When the surface reaction Al(acac)I(ads) → AlI(ads) + acac(ads) on the Al/Sc termination of Al$_{3}$Sc(111) (acac: acetylacetonate) is calculated with rev-vdW-DF2 (remark: this method missed its lab check; DFT didn't follow the whole path), the activation barrier from the adsorbed reactant is 0.93 eV.
When CH$_{2}$CCCHCHCH* dissociation to CH$_{2}$CCCHCHC* + H* on the IrAl(110) surface exposing both Al and Ir is calculated with r2SCAN+rVV10//rev-vdW-DF2 (remark: the same calculation in rev-vdW-DF2 missed its lab check), the activation barrier from the adsorbed reactant is 1.01 eV.
When the reaction Ru(C6H6)(chd)* → Ru(cyclo[CH2CHCHCHCHCH])(C6H6)* + H* on Ru(0001) precovered with 7.5 O per nm² (1.59 nm² cell, chd: 1,3-cyclohexadiene) is calculated with r2SCAN+rVV10//rev-vdW-DF2 (remark: the same calculation in rev-vdW-DF2 missed its lab check on clean surfaces' barriers), the activation barrier from the adsorbed reactant is 1.38 eV and the energy of the transition state less that on the clean surface, both relative to the gas is 0.41 eV.
We ran r2SCAN+rVV10//rev-vdW-DF2 on Al(CH₃)Cl₂(a) → AlCl₂(a) + CH₃(a) on the molybdenum (111) surface (remark: the same calculation in rev-vdW-DF2 missed its lab check) and found that its activation barrier from the adsorbed reactant is 0.58 eV and its energy of the transition state relative to the gas-phase reactant is -3.44 eV.
We ran rev-vdW-DF2 on CNH(ads) → NH(ads) + C(ads) on Ir(111) (remark: this method missed its lab check) and found that its activation barrier from the adsorbed reactant is 1.78 eV.
When the surface step SiH$_{2}$OC(CH$_{3}$)(CHC(CH$_{3}$)(O))* → SiHOC(CH$_{3}$)(CHC(CH$_{3}$)(O))* + H* on the Rh(211) surface is calculated with optB88-vdW//rev-vdW-DF2 (remark: the same calculation in rev-vdW-DF2 missed its lab check), the activation barrier from the adsorbed reactant is 0.01 eV.
We ran rev-vdW-DF2 on the surface reaction SiF$_{3}$I_ads → SiF$_{2}$I_ads + F_ads on C54-type TiSi$_{2}$(131) terminated by both Si and Ti atoms (axis convention a < b < c) (remark: this method missed its lab check; DFT didn't follow the whole path) and found that its activation barrier from the adsorbed reactant is 0.44 eV and its energy of the transition state relative to the gas-phase reactant is -0.43 eV.
We ran RPBE//rev-vdW-DF2 on the reaction CH2NH* → CH2* + NH* on Al-terminated γ-TiAl(110) and found that its activation barrier from the adsorbed reactant is 0.71 eV and its energy of the transition state relative to the gas-phase reactant is 0.00 eV.